First-principles data

1. Fe₃Ni (Cmmm): r²SCAN formation energy -0.03 eV per atom
2. C₁₄H₁₄Cl₂N₂OZn (P-1): DFT-LDA (remark: doubtful: it includes the strain energy of another functional's geometry) formation energy -0.21 eV per atom